First-principles data

Q: What does ωB97M-V/C-PCM//B3LYP-D4 give for the aqueous cleavage of the In-Sb bond of In(OH)2(H2O)-SbH2 (a cluster model of InSb) by H3PO4 (3 further explicit waters, etchant at 1 mol/L, a path on which the metal first binds the new group) (remark: this method missed its lab check; includes the metal's uptake of water; the metal may hold too few waters)?
A: The relative Gibbs energy of the post-reaction complex (25 °C, separated reactants as zero) is -9.0 kJ mol⁻¹.

Q: What does PBEsol on HSE06 geometries give for a lanthanum–fluorine defect pair (La_Hf–F_O) in polar orthorhombic hafnium oxide (Pca21) (charge -1, spin 1/2, on the O site with 3 Hf at a mean 2.10 Å, about C1 symmetry, nucleus: Hf with 6 O at 2.07 to 2.40 Å and 1 F at 2.15 Å, with the most spin) (remark: this charge is never the stable one; the electron may be partly the host's own)?
A: The N↑ − N↓ in the atom's Voronoi cell is 0.241 electrons.

Q: What does r2SCAN on HSE06 geometries give for a phosphorus–iron defect pair (P_N–Fe_Ga) in GaN (gallium nitride) (charge -1, spin 2, about Cs symmetry, nucleus: N with 4 Ga at 1.95 to 1.98 Å, 2.79 Å from the atom with the most spin)?
A: The e²Qq/h (¹⁴N) is 0.11 MHz and the N↑ − N↓ in the atom's Voronoi cell is 0.028 electrons.

Task: estimate the optB88-vdW//rev-vdW-DF2 result for the reaction H2* → 2 H* on Al-terminated RuAl(100) precovered with 5.6 Cl per nm² (1.07 nm² cell) (remark: not checked against measurements; the search may have missed a lower arrangement of the layer).
Answer: reaction energy with each species adsorbed separately -0.37 eV

Task: estimate the LDA result for polar Pca2₁ Hf0.5Zr0.5O2 containing Mg on 6.25% of cation sites together with compensating O-site vacancies on 3.12% of O sites (clamped to the polar phase's (111) plane at -2% biaxial strain, in its own lowest orientation, one quasi-random Hf15Zr15Mg2O62 cell) (remark: not checked against measurements).
Answer: energy relative to the polar orthorhombic Pca2_1 film 0.0 meV per formula unit

Q: What does HSE06 give for interstitial Si near the interface of SiO2 on Si(001) (model 3) (4.2 Å into the amorphous SiO2 from interface 1, bonded to 4 O at charge +2, bonded to 3 O + 1 Si at charge 0) (remark: one site in one model; the defect moves or rebonds away from this site; this method missed its lab check)?
A: The isotropic 29Si hyperfine parameter at the most spin-polarized atom in charge state +1 is -745.4 MHz.

Q: What does r2SCAN+rVV10 give for the short-circuited Mo(110)/Pca2_1-Hf0.5Zr0.5O2(001)/Mo(110) heterostructure (8 cation planes thick, ordered alloy, bcc Mo strained to fit the film, abrupt single-domain model, polarization counted from cubic fluorite, with Sr in place of all the outermost cations and 1 O removed for each outermost cation at its top interface, polarized toward the top interface) (remark: the same calculation in HSE06 missed its lab check; the film became distorted at an interface)?
A: The n-type Schottky barrier with polarisation pointing away from the interface is 1.93 eV, the electron barrier height for polarization directed toward the interface is 2.55 eV, the hole Schottky barrier height with polarization pointing away from the interface is 2.71 eV and the hole Schottky barrier height with polarization pointing toward the interface is 2.09 eV.

Task: estimate the r2SCAN+rVV10 result for a tetragonal P4mm KNbO3(001) slab between two Ru-terminated RuAl(001) contacts held at the same potential (16 cation planes thick, ending in NbO2 below and KO above, CsCl-type RuAl strained to fit the film, abrupt single-domain model, polarized toward the top interface) (remark: not checked against measurements; the electrode is strained by up to 5.8%; sensitive to the k-mesh; carriers spilled into the film in r2SCAN+rVV10, so barriers and fields reflect a pinned band edge, not the interface).
Answer: through-thickness electric field in the film (positive along P, negative against it) -2.6 MV/cm

Q: What does r²SCAN give for a Zn atom (bonded to 4 O; 2.51 Å from the defect) at interstitial H (charge -1; as a hydroxyl; nearest metals Zn at 2.5 Å, Zn at 2.6 Å, In at 2.7 Å, In at 2.7 Å and In at 2.8 Å) in amorphous indium-zinc oxide (5:1 In:Zn) (remark: not checked against measurements; a learned potential made the glass; it may ionize in a larger cell; metals trap two of the electrons, and in HSE06 such forms are almost never as stable as charge +1; without the cell's charged background, about 0.2 eV higher per unit of positive charge; with the core hole its sign may differ)?
A: The initial-state contribution to the Zn 1s binding energy shift from the average over Zn atoms in the defect-free film is 0.07 eV and the Zn 1s binding energy shift without final-state effects, relative to the same atom in the absence of the defect is 0.07 eV.

Q: What does RPBE at r2SCAN's lattice give for a nitrogen–calcium defect pair (N_O–Ca_Y) in cubic yttrium oxide (Ia-3) (charge +2, C1 symmetry, local vibrational mode: the only one, mainly a stretch of O-N) (remark: its lab check passed, but had no case like this)?
A: The wave number within the harmonic approximation is 1352 cm^-1.

Task: estimate the RPBE ΔSCF on r2SCAN+rVV10 geometries result for a Ge atom (in GeH3; bonded to 3 H, and to 4 Cu of the surface) of reacted GeH4 (split into GeH3 (on Cu) and H (on Cu)) on bare Cu(100) (coverage 0.99 per nm²) (remark: its lab check passed, but had no case like this; a 3p hole stands in for the 3d one; other products may be lower).
Answer: Ge 3d5/2 core-level binding energy relative to EF (calibrated against one experimental peak) 29.69 eV

Q: What does transition-state theory with Eckart tunneling on PBE0-D3(BJ)//ωB97X-D3(BJ) give for the gas-phase oxidative addition Co(CH2CHCH2)(CO)2 + H2O → CoH(CH2CHCH2)(OH)(CO)2 (remark: the same calculation in ωB97M-V missed its lab check on rates; may be far slower at low pressure)?
A: The log10 of the bimolecular rate constant in cm³/(molecule·s) at 100 °C (high-pressure limit) is -35.5.